[HSE06+D3(BJ)] an O dangling bond (backed by two Hf) with Cl in place of the O near the interface of amorphous HfO2 on monolayer WS2, 1.2 Å into the amorphous HfO2 from interface 1 (remark: one site in one model; not checked against measurements): passivation reaction energy (negative if exothermic) exchanging atoms with Cl2 molecules and O2 molecules (Fermi level at mid-gap of monolayer WS2) = 0.14 eV